Computed values

At the r2SCAN+SOC level, tetragonal TaW2Ru2 [I4/mmm, no. 139] shows an electronic DOS in a window of about ±0.2 eV centered on the Fermi energy of 0.998 states/eV per atom. According to rVV10, trigonal ZrPtSSe3 [P3m1, no. 156] has an electronic DOS in a window of about ±0.2 eV centered on the Fermi energy of 0.123 states/eV per atom. According to HSE, CoNiB2 [Amm2] (at 4 GPa) has an electronic DOS in a window of about ±0.2 eV centered on the Fermi energy of 0.316 states/eV per atom and an average vF of 5.198 10⁵ m/s. At the GGA-PBEsol level, rhombohedral W4Rh [R-3m, no. 166] (on the lattice of Nb4Rh) shows an electronic DOS in a window of about ±0.2 eV centered on the Fermi energy of 1.222 states/eV per atom, a free-carrier plasma energy averaged over all directions of 4.886 eV, an in-plane Drude plasma frequency of 4.624 eV, a direction-averaged ρλ of 8.048 10⁻¹⁶ Ω m², a resistivity–mean free path product in the basal plane of 8.706 10⁻¹⁶ Ω m² and a ρ0 × λ (∥ c) of 6.991 10⁻¹⁶ Ω m². According to MS-B86bl, cubic Rh7Ga [Fm-3m, no. 225] (remark: doubtful) has an electronic DOS in a window of about ±0.2 eV centered on the Fermi energy of 1.042 states/eV per atom. At the WC level, tetragonal Y2ZnIn [P4/mmm, no. 123] (-2.4% uniaxial strain along [001]) shows an electronic DOS in a window of about ±0.2 eV centered on the Fermi energy of 0.737 states/eV per atom and an average vF of 3.060 10⁵ m/s. According to SOGGA, trigonal Ta2Nb2CN [P3m1, no. 156] has an electronic DOS in a window of about ±0.2 eV centered on the Fermi energy of 0.373 states/eV per atom. According to HISS, rhombohedral SrAg2Ga [R-3m, no. 166] has an electronic DOS in a window of about ±0.2 eV centered on the Fermi energy of 0.392 states/eV per atom, an average vF of 8.176 10⁵ m/s, a VRH shear modulus G of 21.76 GPa, a modulus of elasticity (Hill average) of 55.75 GPa, a ν (Hill average) of 0.281 and a polycrystalline longitudinal sound velocity of 3.400 km/s.